* Zn3MgO4 in I-42m, ε_biax = +0.75% in the (001) plane: rigid-ion Morse (force field) energy relative to the unstrained structure 0.291 meV atom⁻¹, average in-plane stress (tensile positive) 0.516 GPa
* TiO2 in Fd-3m, +2.25% biaxial strain in the (001) plane: Buckingham (force field) energy relative to the unstrained structure 2.240 meV atom⁻¹, average in-plane stress (tensile positive) 0.633 GPa
* Au2Pb in Fd-3m, +1.6% biaxial strain in the (001) plane, other dimensions held: GGA-PBEsol (remark: doubtful) energy relative to the unstrained structure 7.257 meV atom⁻¹
* W5Ta5N12 in P321, [11-20], [1-100] shear strain component = +1.5%: MACE-MPA-0 (machine-learned potential) energy relative to the unstrained structure 0.766 meV atom⁻¹, stress in shear 1.496 GPa
* GeSi2O6 in C222, ε_biax = -1% in the (001) plane: GGA-PBEsol energy relative to the unstrained structure 1.200 meV atom⁻¹, average in-plane stress (tensile positive) -1.147 GPa
* MoZrN2 in P-3m1, ε_biax = +1% in the (0001) plane: GGA-PBE energy relative to the unstrained structure 3.435 meV atom⁻¹, average in-plane stress (tensile positive) 4.799 GPa
* Sc4Y3N7 in C2/m, ε_biax = -1.2% in the (001) plane: PET-OMat-S+D3(BJ) (machine-learned potential) energy relative to the unstrained structure 4.746 meV atom⁻¹, average in-plane stress (tensile positive) -5.149 GPa
* Sc2Y2AlN5 in R3m, +1.5% biaxial strain in the (0001) plane: GGA-PBEsol energy relative to the unstrained structure 6.868 meV atom⁻¹, average in-plane stress (tensile positive) 6.225 GPa
* MgZnO2 in P3m1, +3% biaxial strain in the (11-20) plane, other dimensions held: GGA-PBEsol energy relative to the unstrained structure 17.55 meV atom⁻¹, average in-plane stress (tensile positive) 7.755 GPa
* GaInO3 in R-3, ε_biax = +2% in the (0001) plane: SevenNet-l3i5+D3(BJ) (machine-learned potential) energy relative to the unstrained structure 9.796 meV atom⁻¹, average in-plane stress (tensile positive) 6.746 GPa
* Al4GeSiS10 in Pmn21, under biaxial strain of +1.6% in the (001) plane, other dimensions fixed: PET-OMat-S (machine-learned potential) energy relative to the unstrained structure 4.298 meV atom⁻¹, average in-plane stress (tensile positive) 1.910 GPa
* IrMn3 in P63/mmc, ε_biax = +1.6% in the (11-20) plane: PET-OMAD-S (machine-learned potential) energy relative to the unstrained structure 9.373 meV atom⁻¹, average in-plane stress (tensile positive) 8.195 GPa
* SiGe in Cm, -1.2% [010] uniaxial strain: GGA-PBEsol energy relative to the unstrained structure 1.441 meV atom⁻¹, tension-positive uniaxial stress -1.764 GPa
* CsPbCl2Br in P4/mmm, +2.4% biaxial strain in the (100) plane: GGA-PBE energy relative to the unstrained structure 6.612 meV atom⁻¹, average in-plane stress (tensile positive) 1.057 GPa
* AlGaP2 in R3m, ε_biax = -3% in the (0001) plane: DFT-LDA energy relative to the unstrained structure 22.81 meV atom⁻¹, average in-plane stress (tensile positive) -6.236 GPa
* InGa2AlO6 in R3, +1% biaxial strain in the (0001) plane: MACE-MPA-0 (machine-learned potential) energy relative to the unstrained structure 2.687 meV atom⁻¹, average in-plane stress (tensile positive) 4.063 GPa
* V2Nb2CN3 in Cm, uniaxial strain ∥ [001]: -3%, transverse dimensions constant: PET-OMAD-S (machine-learned potential) energy relative to the unstrained structure 13.60 meV atom⁻¹, tension-positive uniaxial stress -15.43 GPa
* Nb2CN in R-3m, ε_biax = +1.2% in the (0001) plane: SevenNet-l3i5 (machine-learned potential) energy relative to the unstrained structure 3.547 meV atom⁻¹, average in-plane stress (tensile positive) 4.178 GPa
* B2 cobalt aluminide in Pm-3m, +1% [111] uniaxial strain: MACE-MPA-0 (machine-learned potential) energy relative to the unstrained structure 1.170 meV atom⁻¹, tension-positive uniaxial stress 3.195 GPa
* indium nitride (InN), ε_biax = +2.4% in the (0001) plane: SCAN energy relative to the unstrained structure 12.26 meV atom⁻¹, average in-plane stress (tensile positive) 6.098 GPa
* W3TaS8 in Cm, ε_biax = -1% in the (100) plane: PBE+D3(BJ) energy relative to the unstrained structure 3.339 meV atom⁻¹, average in-plane stress (tensile positive) -2.917 GPa
* In2TeSe in Cm, [001], [010] shear strain component = +3.38%: rev-vdW-DF2 energy relative to the unstrained structure 2.202 meV atom⁻¹, stress in shear 0.631 GPa
* ScTeCl, free-standing 2D crystal, +3% in-plane biaxial strain: r2SCAN meta-GGA energy relative to the unstrained structure 11.64 meV atom⁻¹, average in-plane stress (tensile positive) 1.403 N/m
* Ni3Cu in I4/mmm, +3% uniaxial strain along [110]: SevenNet-l3i5 (machine-learned potential) energy relative to the unstrained structure 5.572 meV atom⁻¹, tension-positive uniaxial stress 5.097 GPa
* Nb2ZrHfO8 in Amm2, ε_biax = -1% in the (001) plane: r2SCAN meta-GGA energy relative to the unstrained structure 4.378 meV atom⁻¹, average in-plane stress (tensile positive) -6.295 GPa
* zinc germanium nitride (ZnGeN2) in R3m, ε_biax = -1.6% in the (0001) plane: PW91 energy relative to the unstrained structure 6.620 meV atom⁻¹, average in-plane stress (tensile positive) -5.554 GPa
* cubic SrTiO3 in Pm-3m, +1% uniaxial strain along [001]: r2SCAN meta-GGA energy relative to the unstrained structure 0.994 meV atom⁻¹, tension-positive uniaxial stress 2.873 GPa
* Sc3NSe3 in P-62m, uniaxial strain ∥ [11-20]: +3%, transverse dimensions constant: CHGNet 0.3.0 (machine-learned potential) energy relative to the unstrained structure 5.210 meV atom⁻¹, tension-positive uniaxial stress 2.931 GPa
* MoTiTe4, free-standing 2D crystal, uniaxially strained by -2% along a shortest lattice vector: SevenNet-l3i5 (machine-learned potential) (remark: doubtful: it relaxed to a cell whose proportions differ from the given one's by over 8%) energy relative to the unstrained structure 1.036 meV atom⁻¹, σ_2D (uniaxial, tensile positive) -0.433 N/m
* TiFe2BaO6 in R3, +1% [0001] uniaxial strain: PET-OMat-S (machine-learned potential) energy relative to the unstrained structure 0.702 meV atom⁻¹, tension-positive uniaxial stress 1.715 GPa
* Pt3In5Al in P3m1, -1.5% uniaxial strain along [0001], other dimensions held: GGA-PBEsol (remark: doubtful) energy relative to the unstrained structure 2.586 meV atom⁻¹
* KH3F4 in R-3c, +1.5% uniaxial strain along [1-100]: PET-MAD-S 1.6 (machine-learned potential) (remark: doubtful: it relaxed to a cell whose proportions differ from the given one's by over 8%) energy relative to the unstrained structure 0.308 meV atom⁻¹, tension-positive uniaxial stress 0.585 GPa